[PBEsol ΔSCF on r2SCAN+rVV10 geometries] Ru(0001)-(2×2) with 0.25 ML of O in hcp sites, Hf atom (in C11H13Hf; bonded to 11 C, and to O of the surface) of reacted HfCp2Me2 (split into C11H13Hf (on O) and CH3 (on Ru)), adsorption density 0.99 nm⁻² (remark: not checked against measurements; other products may be lower; less sure for a transition metal in a compound): core-level Hf 4f7/2 binding-energy shift (relative to Hf bonded to 12 C in gaseous HfCp2Me2, after adding the adsorbate-free surface's work function) = -0.09 eV
[r2SCAN+rVV10] Mo(110) with one threefold-site O atom per two top-layer Mo atoms (2×1 periodicity), Cl atom (in AlCl2; bonded to Al; Cl-Al 2.08 Å) of reacted AlCl3 (split into AlCl2 (on O) and Cl (on Mo)), adsorption density 0.89 nm⁻² (remark: other products may be lower): height h above the top non-H atom of the adsorbate-free slab = 2.9 Å
[r2SCAN on r2SCAN+rVV10 geometries] (101) surface of α-cristobalite SiO₂ with a single-silanol density of 4.9 nm⁻², C atom (in C8H21HfN2O2; bonded to 2 H, N and C; one of 2 alike) of the adsorbed product of the step O-Hf(NEtMe)3* + glycol → O-Hf(NEtMe)2(OCH2CH2OH)* + HNEtMe (earlier: Hf(NEtMe)4 binds at O-H and loses NEtMe as HNEtMe), adsorption density 0.61 nm⁻² (remark: the product may have lower forms): C Bader charge (ground state) = 0.44 e, Bader charge of C with the core hole (hole charge included) = -0.71 e, Bader electrons gained by the adsorbate upon core-hole creation (overestimates the charge transfer) = 0.07
[optB88-vdW//rev-vdW-DF2] reaction Si2H6* → 2 SiH3* on Si-terminated NiSi2(111) precovered with 3.3 acac per nm², 1.54 nm² cell, acac: acetylacetonate (remark: the same calculation in rev-vdW-DF2 missed its lab check on clean surfaces' barriers; the clean surface's cell may differ in width): ΔΔE_TS (covered − clean, each vs. gas phase) = 0.46 eV
[r2SCAN+rVV10] bare W(110) surface, tetrakis(ethylmethylamido)hafnium adsorbed on a full inhibitor layer of trimethoxy(propyl)silane (bound by Si(nPr)(OMe)3 → SiC5H13O2* + CH2O* + ½ H2; 2.0 per nm²), 1.48 nm² supercell (remark: not checked against measurements): molecular adsorption energy (negative if bound) = -1.00 eV
[a collision-limit estimate on CCSD(T)//PBE0-D3(BJ)] gas-phase reaction PtF2 → PtF + F (remark: not checked against measurements; spin-orbit coupling is treated only roughly): log10 of the upper-bound first-order rate constant (s⁻¹) in the high-pressure limit at 200 °C = -30.4, log10 of the upper-bound first-order rate constant (s⁻¹) in the high-pressure limit at 300 °C = -22.1, log10 of the upper-bound first-order rate constant (s⁻¹) in the high-pressure limit at 400 °C = -16.3
[HSE06-D3(BJ)//r2SCAN+rVV10] H-covered Si₀.₇₅Ge₀.₂₅(001) 2×1 surface, epitaxially strained by −1.0% to match Si, reaction H* + H* → H2(g) (recombinative desorption) at the two atoms of one dimer (Si-H and Ge-H), 2.36 nm² surface cell (remark: not checked against measurements; one random arrangement of the alloy; other bonds change too; the surface rearranged as it relaxed): E_rxn to fully separated products = 1.79 eV, reaction energy with products still adsorbed = 1.70 eV, desorption energy of the volatile product = 0.09 eV
[PBE0-D3(BJ)] the gas-phase reaction PH2(OEt) → PH2(OH) + C2H4 (remark: not checked against measurements): molar enthalpy of reaction, Δ_rH_m, at 298 K = 83.6 kJ mol⁻¹, ΔrS(298 K, 1 bar) = 157 J/(mol K)